According to r2SCAN+rVV10, Ag2HgGeSeS3 (Cm, no. 8) has a D_calc of 5.90 g/cm³, a decomposition energy ΔEd (compound minus competing phases) of 22 meV per atom and an atomization energy per atom of 3.15 eV per atom.
At the PBEsol level, the (211) face of FeB-type hafnium monoboride shows a γ_surf of 2.8 J/m².
At the r²SCAN level, the (001) face of Cd5TeS4 (I-4m2, no. 119) shows a γ_surf of 0.5 J/m².
According to strained cells' stresses (r2SCAN+rVV10), InGeSe3 (R-3, no. 148) (temperature: 600, bands: hse06, carriers: electrons, doping: 19) has a longitudinal modulus M passed to AMSET of 57 GPa.
At the r2SCAN's bands fitted to HSE06's (with spin-orbit coupling) level, ZnInAsSe (R3m, no. 160) shows a band gap used in the calculation (HSE06 with spin-orbit coupling) of 0.90 eV.
At the r²SCAN level, orthorhombic copper germanium selenide shows a magnetization M of 0.0 Bohr magnetons per atom.
At the r²SCAN level, the (010) face of strontium pyrotantalate (Cmcm, no. 63) shows an ionisation energy of 6.7 eV.
At the isotropic Eliashberg theory in r2SCAN level, YCuSi2 (Cmcm) shows an isotropic Eliashberg Tc (r2SCAN, SOC-corrected where applicable) of 0.0 K.